Computed values

ordered Si1.5Ge0.5C (Cmc21, No. 36), P = 16 GPa; DFT (PBEsol); maximum first-shell C–neighbour separation r_max 1.889 Å; relative change in volume ΔV/V0 -8.969 %
VWTa3C5 (Imm2, No. 44); DFT (PBEsol); maximum first-shell C–neighbour separation r_max 2.221 Å
Ta2VC3 (Immm); DFT (PBEsol); maximum first-shell C–neighbour separation r_max 2.217 Å
RuSc3C4 (Immm, No. 71), under biaxial strain of -3% in the (001) plane; DFT (PBEsol); maximum first-shell C–neighbour separation r_max 1.412 Å; perpendicular strain ε⊥ along the (001) normal 1.808 %
GeSiC (Imm2), +1% biaxial strain in the (001) plane; DFT (PBEsol); maximum first-shell C–neighbour separation r_max 2.046 Å; perpendicular strain ε⊥ along the (001) normal -0.843 %
Ti5C2N3 (C2/m, No. 12), under biaxial strain of +0.5% in the (001) plane; DFT (r2SCAN); maximum first-shell C–neighbour separation r_max 2.149 Å; perpendicular strain ε⊥ along the (001) normal -0.238 %
Sn2Si3CGe4 (Imm2, No. 44); DFT (r2SCAN); maximum first-shell C–neighbour separation r_max 2.306 Å
Ti8CN3 (C222), +1% biaxial strain in the (001) plane; DFT (PBEsol); maximum first-shell C–neighbour separation r_max 2.082 Å; perpendicular strain ε⊥ along the (001) normal -0.780 %
TaNb2CN2 (Imm2), -3% biaxial strain in the (001) plane; DFT (r2SCAN); maximum first-shell C–neighbour separation r_max 2.130 Å; perpendicular strain ε⊥ along the (001) normal 2.826 %
Si7C (C2/m, No. 12), under biaxial strain of +0.75% in the (001) plane; DFT (r2SCAN); maximum first-shell C–neighbour separation r_max 2.129 Å; perpendicular strain ε⊥ along the (001) normal -0.331 %
Nb2CN (Pmmm, No. 47); DFT (PBE); maximum first-shell C–neighbour separation r_max 2.233 Å
NbTa6C7 (Immm, No. 71), under biaxial strain of +1% in the (001) plane; DFT (r2SCAN); maximum first-shell C–neighbour separation r_max 2.257 Å; perpendicular strain ε⊥ along the (001) normal -0.553 %
ZrHfCN (Pm, No. 6), [010] axis strained uniaxially by +1%; DFT (PBEsol); maximum first-shell C–neighbour separation r_max 2.316 Å; mean transverse normal strain -0.212 %
Ge7C (C2/m, No. 12), under biaxial strain of +1.5% in the (001) plane; DFT (PBEsol); maximum first-shell C–neighbour separation r_max 2.112 Å; perpendicular strain ε⊥ along the (001) normal -0.919 %
Nb4CN3 (Imm2, No. 44), [010] axis strained uniaxially by +1.2%; DFT (PBEsol); maximum first-shell C–neighbour separation r_max 2.228 Å; mean transverse normal strain -0.200 %
Nb2Ti2CN3 (Pmmm, No. 47); DFT (PBEsol); maximum first-shell C–neighbour separation r_max 2.156 Å
WTa2ZrC4 (Cmmm, No. 65), under biaxial strain of +3% in the (010) plane; DFT (PBE); maximum first-shell C–neighbour separation r_max 2.369 Å; perpendicular strain ε⊥ along the (010) normal -0.885 %
Ti4CN3 (C2/m, No. 12), [100] axis strained uniaxially by -0.8%; DFT (PBEsol); maximum first-shell C–neighbour separation r_max 2.104 Å; mean transverse normal strain 0.191 %
SnSi3C2Ge2 (Pmm2, No. 25), under biaxial strain of +1.2% in the (100) plane; DFT (PBEsol); maximum first-shell C–neighbour separation r_max 2.030 Å; perpendicular strain ε⊥ along the (100) normal -0.812 %
Hf4CN3 (C2/m, No. 12), under biaxial strain of +1.5% in the (001) plane; DFT (PBE); maximum first-shell C–neighbour separation r_max 2.289 Å; perpendicular strain ε⊥ along the (001) normal -0.825 %
Hf3CN2 (P21/m, No. 11), under biaxial strain of +2% in the (001) plane; DFT (r2SCAN); maximum first-shell C–neighbour separation r_max 2.295 Å; perpendicular strain ε⊥ along the (001) normal -1.199 %
SnSi5C2Ge4 (Cm, No. 8), [100] axis strained uniaxially by +2.4%; DFT (PBE); maximum first-shell C–neighbour separation r_max 2.277 Å; mean transverse normal strain -0.603 %
AlTi4SiC2 (Pm, No. 6), P = 15 GPa; DFT (PBEsol); maximum first-shell C–neighbour separation r_max 2.056 Å; relative change in volume ΔV/V0 -7.821 %
Hf5NbC6 (C2/m), -2% biaxial strain in the (001) plane; DFT (r2SCAN); maximum first-shell C–neighbour separation r_max 2.308 Å; perpendicular strain ε⊥ along the (001) normal 0.986 %
ordered Ge0.5Si1.5C3 (Cm, No. 8), under biaxial strain of -2.4% in the (010) plane; DFT (r2SCAN); maximum first-shell C–neighbour separation r_max 1.666 Å; perpendicular strain ε⊥ along the (010) normal 1.448 %
Zr2Hf2CN3 (Imm2, No. 44); DFT (PBEsol); maximum first-shell C–neighbour separation r_max 2.277 Å
Si2CGe (Pmn21, No. 31); DFT (PBEsol); maximum first-shell C–neighbour separation r_max 1.975 Å
Ge5Si6C5 (Cm, No. 8), P = 12 GPa; DFT (LDA); maximum first-shell C–neighbour separation r_max 2.143 Å; relative change in volume ΔV/V0 -10.36 %
PbGeCO6 (P2, No. 3), P = 2.5 GPa; DFT (PBE); maximum first-shell C–neighbour separation r_max 1.398 Å; relative change in volume ΔV/V0 -4.100 %
WSiC2 (Pmn21, No. 31), under biaxial strain of +0.75% in the (010) plane; DFT (PBEsol); maximum first-shell C–neighbour separation r_max 2.115 Å; perpendicular strain ε⊥ along the (010) normal -0.674 %
TaMo2CN2 (Cm), +0.8% biaxial strain in the (100) plane; DFT (PBEsol); maximum first-shell C–neighbour separation r_max 2.235 Å; perpendicular strain ε⊥ along the (100) normal -0.440 %
Ge3C (P2/m, No. 10), under biaxial strain of +2.4% in the (001) plane; DFT (r2SCAN); maximum first-shell C–neighbour separation r_max 1.503 Å; perpendicular strain ε⊥ along the (001) normal -1.460 %